Computed values

According to r2SCAN, ordered Cd$_{0.25}$Zn$_{0.75}$O in P$\bar{4}$m2 has a m$_{h}$* (harmonic average over directions) of 0.377 m0.
At the PBEsol level, Sr$_{2}$MnZnO$_{2}$S$_{2}$ in Cm shows a m$_{h}$* (harmonic average over directions) of 5.349 m0, an arithmetic mean of the Voigt and Reuss shear moduli of 30.67 GPa, a Hill-averaged Young's modulus of 79.93 GPa, a highest spin magnetic moment among all atomic sites of 3.559 μB, a ν$_{H}$ of 0.303 and a polycrystalline longitudinal elastic wave velocity v$_{l}$ of 4.999 km/s.